DFT results

At the PBE level, aluminum arsenide ((001) plane strained biaxially by +1.5%, remaining dimensions unchanged) shows an energy relative to the unstrained structure of 4.798 meV atom⁻¹ and a mean in-plane normal stress in the tension-positive convention of 2.153 GPa.

According to r2SCAN, MnAuSb (P4/nmm) (remark: doubtful: it includes the strain energy of another functional's geometry) has an enthalpy of formation of 0.1 eV atom⁻¹.

At the MACE-MPA-0 (machine-learned potential) level, Ti2Si3C3Sn2 (R3m) (remark: without LO-TO splitting) shows a highest-frequency Γ mode without LO–TO splitting of 769 cm⁻¹.

At the PBE0@PBE level, antifluorite Rb2Se (Fm-3m) shows a computed minimum direct band gap of 3.604 eV.

At the B3LYP level, ordered Sn0.5Ge0.5S0.25Se0.75 (Pm) (applied [001]–[100] shear of +2.25%) shows a computed minimum direct band gap of 2.029 eV.

According to RPBE, titanium disilicide (Immm) has a computed band-gap energy of 0.0 eV. As measured, TiSi2 (face-centred orthorhombic, Fddd) has a band gap of 0 eV (a metal, no gap).

According to r2SCAN, Sn3HgSe4 (R-3m) has a density ρ of 6.887 g/cm3, a mean nearest-neighbour distance of 2.962 Å, an a-axis lattice constant of 4.230 Å, a lattice parameter c of 40.74 Å and an average nearest-neighbor distance at the 6-coordinate Sn site of 2.988 Å.

At the PBE level, SnGeN2 (R-3m) (remark: without LO-TO splitting) shows a highest-frequency Γ mode without LO–TO splitting of 492 cm⁻¹.

At the LDA level, tin (Imma) shows a mean density of states in a window of roughly ±0.4 eV centred on E_F of 0.521 states/eV per atom.

At the PBEsol level, InI3O9 (P6_3) shows a lowest q = 0 optical phonon frequency ν_opt (minus sign if imaginary) of 53.75 cm⁻¹, an average ε_∞ of 4.238, a polarization-averaged long-wavelength refractive index of 2.059 and a birefringence (n_e − n_o) of -0.125.

According to revPBE, AgIn (R-3m) has a mean density of states in a window of roughly ±0.2 eV centred on E_F of 0.334 states/eV per atom.

At the LDA level, NbW2MoS8 (P-6m2) (remark: doubtful) shows a mean density of states in a window of roughly ±0.4 eV centred on E_F of 0.186 states/eV per atom.

According to PBEsol, In2AuSb3 (Cm) (Imm2 ordered phase) has a mean density of states in a window of roughly ±0.4 eV centred on E_F of 0.477 states/eV per atom.

At the PBEsol level, Mg5AgAuZn5 (Pm) ((010) plane strained biaxially by -1.5%) shows a maximum first-shell bond length around zinc of 3.076 Å and a lattice strain Δd/d_0 of the (010) planes of 2.114 %.

According to PBE, Co3Ni2Si10 (R-3m) (-1.6% biaxial strain in the (11-20) plane) has a mean density of states in a window of roughly ±0.4 eV centred on E_F of 0.240 states/eV per atom, an energy relative to the unstrained structure of 6.747 meV atom⁻¹ and a mean in-plane normal stress in the tension-positive convention of -5.341 GPa.

At the PBEsol level, PdCo2 (P-3m1) shows an enthalpy of formation of 0.1 eV atom⁻¹.